crystal  space group  case  method  remark  result  measured
CdI2  -  sheet  DFT (PBEsol)  -  min. optical phonon freq. at Γ (imag. as negative) 51.83 cm⁻¹  -
Zn2STe  P-4m2  -  Stillinger-Weber (force field)  -  min. optical phonon freq. at Γ (imag. as negative) 121.1 cm⁻¹  -
Cd4Fe2Se3Te3  Pm  -  SevenNet-l3i5 (machine-learned potential)  -  min. optical phonon freq. at Γ (imag. as negative) 24.77 cm⁻¹  -
orthorhombic ordered Ta₅Ge₁.₅Si₁.₅  Fmm2  -  PET-OMat-S (machine-learned potential)  -  min. optical phonon freq. at Γ (imag. as negative) 100.6 cm⁻¹  -
monoclinic Pb₄SnS₂Te₃  C2/m  -  PET-OMat-S (machine-learned potential)  -  min. optical phonon freq. at Γ (imag. as negative) -65.58 cm⁻¹  -
tetragonal TiTaRu₂  P4/mmm  cell parameters taken from TiWRu₂  r2SCAN meta-GGA  -  min. optical phonon freq. at Γ (imag. as negative) 134.3 cm⁻¹  -
TiMoCN  P3m1  -  PET-OMAD-S (machine-learned potential)  -  min. optical phonon freq. at Γ (imag. as negative) 115.9 cm⁻¹  -
AuCu2  P-3m1  -3% uniaxial strain along [0001]  PET-OMAD-S (machine-learned potential)  -  min. optical phonon freq. at Γ (imag. as negative) 86.72 cm⁻¹  -
tetragonal ordered Na₀.₅Li₀.₅Br  P4/mmm  -  PET-MAD-S 1.6 (machine-learned potential)  -  min. optical phonon freq. at Γ (imag. as negative) 21.56 cm⁻¹  -
rhombohedral ordered Ge₀.₂₅Si₀.₇₅  R3m  -  GFN1-xTB (tight binding)  -  min. optical phonon freq. at Γ (imag. as negative) 79.10 cm⁻¹  -
TiHf2NbO8  Cmm2  -  PET-OMat-S (machine-learned potential)  -  min. optical phonon freq. at Γ (imag. as negative) 95.47 cm⁻¹  -
cubic PdS₂ (palladium disulfide)  Pa-3  cell parameters taken from PdSe₂  PET-MAD-S 1.6 (machine-learned potential)  -  min. optical phonon freq. at Γ (imag. as negative) 75.29 cm⁻¹  -
zinc-blende InP  F-43m  +1% biaxial strain in the (001) plane  PET-OMAD-S+D3(BJ) (machine-learned potential)  -  min. optical phonon freq. at Γ (imag. as negative) 302.5 cm⁻¹  -
cubic NaAg₂  Fd-3m  -  SevenNet-l3i5 (machine-learned potential)  -  min. optical phonon freq. at Γ (imag. as negative) 48.56 cm⁻¹  -
YScInN3  P3m1  -  PET-OMat-S (machine-learned potential)  -  min. optical phonon freq. at Γ (imag. as negative) 99.25 cm⁻¹  -
polar orthorhombic hafnium oxide  Pca2₁  uniaxial strain ε = +0.8% along [010]  DFT (PBEsol)  -  min. optical phonon freq. at Γ (imag. as negative) 122.3 cm⁻¹; one-third of the trace of the high-frequency dielectric tensor 5.076; n∞ (orientational average) 2.253  unstrained HfO2 (phase not stated): electronic permittivity 4 (from refractive index squared), refractive index 1.95 (infrared)
rhombohedral CdCl₂ (cadmium chloride)  R-3m  -  rev-vdW-DF2  -  min. optical phonon freq. at Γ (imag. as negative) 127.8 cm⁻¹  -
monoclinic ZrGeO₄ (zirconium germanate)  P2/c  -  rigid-ion Morse (force field)  -  min. optical phonon freq. at Γ (imag. as negative) 95.78 cm⁻¹  -
ZnSnSb2  I-42d  -0.8% uniaxial strain along [001]  DFT (PBEsol)  -  min. optical phonon freq. at Γ (imag. as negative) 42.43 cm⁻¹  -
CdSnCu2O4  Imm2  -  MACE-MPA-0 (machine-learned potential)  not the ground state  min. optical phonon freq. at Γ (imag. as negative) 44.56 cm⁻¹  -
tetragonal HfGeO₄ (hafnium germanate)  P-42₁m  -  SevenNet-0 (machine-learned potential)  -  min. optical phonon freq. at Γ (imag. as negative) 108.4 cm⁻¹  -
NbSe2  -  sheet, on the lattice of MoSe2  CHGNet 0.3.0 (machine-learned potential)  -  min. optical phonon freq. at Γ (imag. as negative) 96.03 cm⁻¹  -
ScPb2TaO6  Amm2  +1.2% biaxial strain in the (010) plane  SevenNet-l3i5 (machine-learned potential)  -  min. optical phonon freq. at Γ (imag. as negative) 43.14 cm⁻¹  -
α-GeTe  R3m  -  DFT (PBE)  -  min. optical phonon freq. at Γ (imag. as negative) 92.73 cm⁻¹  -
Al5PAs4  R3m  -  GFN1-xTB (tight binding)  -  min. optical phonon freq. at Γ (imag. as negative) 39.35 cm⁻¹  -
cubic LaB₆ (lanthanum hexaboride)  Pm-3m  [110]–[001] shear strain: +3%  DFT (PBE)  -  min. optical phonon freq. at Γ (imag. as negative) 167.1 cm⁻¹  -
alpha-quartz silica  -  (0001) in-plane biaxial strain of -1%  DFT (PBE)  -  min. optical phonon freq. at Γ (imag. as negative) 116.5 cm⁻¹  -
rhombohedral ordered Hg₀.₄Zn₀.₆S₀.₄Se₀.₆  R3m  -  PET-OMat-S (machine-learned potential)  -  min. optical phonon freq. at Γ (imag. as negative) 23.30 cm⁻¹  -
orthorhombic Ge₂CO₆  C222  -  DFT (PBEsol)  -  min. optical phonon freq. at Γ (imag. as negative) -175.2 cm⁻¹  -
Mg4ZnO5  Immm  -  DFT-LDA  -  min. optical phonon freq. at Γ (imag. as negative) 146.4 cm⁻¹  -
Ga3NPAs  P3m1  -  MACE-MPA-0 (machine-learned potential)  -  min. optical phonon freq. at Γ (imag. as negative) 61.99 cm⁻¹  -
InAlN2  P3m1  +1.5% biaxial strain in the (0001) plane  r²SCAN+D3(BJ)  -  min. optical phonon freq. at Γ (imag. as negative) 154.6 cm⁻¹; one-third of the trace of the high-frequency dielectric tensor 5.604; n∞ (orientational average) 2.367  -